DFT results

| Formula | System | Theory | Highest harmonic wavenumber [cm-1] |
|---|---|---|---|
| [FeCl(OH)(H$_2$O)$_4$]+ in aqueous media | octahedral, sextet | B3LYP-D4/C-PCM with no outer waters | 3815 |
| aqueous [Zn(C6H5O7)(H2O)3]⁻ | octahedral, singlet, ligand bound by 1 alcohol OH and 2 carboxyl O, protonated at coordinated alcohol O; ligand, in any protonation state: citrate | B3LYP-D4/C-PCM with no outer waters | 3826 |
| [Co(C$_3$H$_4$N$_2$)(H$_2$O)$_5$]2+ in water | octahedral, quartet, ligand bound by 1 ring N, protonated at ring N; ligand, in any protonation state: imidazole | B3LYP-D4/C-PCM with no outer waters | 3830 |